First-principles data

When the reaction [C2H2N3]* + MoO2Cl2 → Cl* + [C2H2N3]MoO2Cl at a full inhibitor layer of 1,2,4-triazole (bound by triazole + OH* → C2H2N3* + H2O; 3.4 per nm²), less one molecule per cell, on amorphous SiO2 surface with an OH density of 4.1 nm⁻² (1.45 nm² surface unit cell, gas-phase pressure of 10 Pa) is calculated with transition-state theory on ωB97M-V//r2SCAN+rVV10 (remark: not checked against measurements; one patch of a glass that a learned potential made; the slab has a lower form; with estimated vibrations), the log10(net TOF / s⁻¹) at 250 °C, without competing reactions is -1.4, the log10(net TOF / s⁻¹) at 400 °C, without competing reactions is -1.3 and the log10(net TOF / s⁻¹) at 550 °C, without competing reactions is -1.1.
When tricarbonyl(1,3-cyclohexadiene)ruthenium adsorbed on a full inhibitor layer of bis(dimethylamino)dimethylsilane (bound by SiMe2(NMe2)2 → SiC6H17N2* + ½ H2; 1.9 per nm²), less one molecule per cell, on clean (0001) facet of Ru (1.57 nm² surface unit cell, gas-phase pressure of 10 Pa) is calculated with transition-state theory on rev-vdW-DF2//r2SCAN+rVV10 (remark: not checked against measurements; with estimated vibrations), the log10 of the equilibrium site occupancy (fraction of sites) by the intact molecule at 250 °C, neglecting reactions is 0.0.
We ran optB88-vdW//rev-vdW-DF2 on BHOH(ads) on W(110) (remark: the same calculation in rev-vdW-DF2 missed its lab check) and found that its formation energy E_f with respect to gaseous BH3, H2O and H2 is -3.03 eV.
We ran PBEsol ΔSCF on r2SCAN+rVV10 geometries on a surface Cl atom (bonded to Si, and to Hf of the adsorbate; 0.1 Å below the adsorbate-free surface's top heavy atom; one of 2 alike) beside intact adsorbed HfF4 on Cl-covered Si(100)-p(2×1) with all dimers doubly occupied (one Cl per dimer Si) (coverage = 0.85/nm2) (remark: its lab check passed, but had no case like this; at best metastable, as a reacted form is lower) and found that its Cl 2p3/2 BE (vs. E_vac of the adsorbate-free surface, one-point calibration to experiment) is 204.91 eV.